| compound | space group | case | method | remark | enthalpy of formation [eV per atom] |
|---|---|---|---|---|---|
| CoCu | #166 | - | DFT-PBEsol | - | 0.14 |
| BaZnAsF | #129 | - | DFT (r2SCAN) | - | -2.13 |
| LuGa2AlO6 | Cm | - | revPBE | doubtful: it includes the strain energy of another functional's geometry | -2.40 |
| RuV3O6 | #160 | - | DFT-PBE | - | -1.67 |
| SbBN2 | #187 | - | rSCAN | doubtful: it includes the strain energy of another functional's geometry | 1.44 |
| La7Ni3 | #186 | - | DFT-PBE | - | -0.23 |
| RePtS4 | P2/m | - | SevenNet-l3i5 (machine-learned potential) | doubtful: it includes the strain energy of another functional's geometry | -0.28 |
| AlBN2 | Cm | - | PBE+D3(BJ) | - | -0.32 |
| Sr2LaIrO6 | #148 | - | DFT-PBE | - | -2.30 |
| In2CO | #156 | - | optB88-vdW | - | -0.17 |
| WMoS4 | - | atomically thin sheet | PET-MAD-S 1.6 (machine-learned potential) | - | -0.80 |
| Li2TaNbO6 | R-3 | - | DFT-PBE | doubtful: it includes the strain energy of another functional's geometry | -2.61 |
| TaMo3C4 | #221 | - | DFT-PBEsol | - | -0.11 |
| VMoI6 | P-31m | - | PET-OMat-S (machine-learned potential) | doubtful: it includes the strain energy of another functional's geometry | -0.48 |
| Cu2In2SnSb | P-4m2 | - | MACE-MPA-0 (machine-learned potential) | - | 0.02 |
| Mn3Ge | #194 | - | PET-OMat-S (machine-learned potential) | - | -0.10 |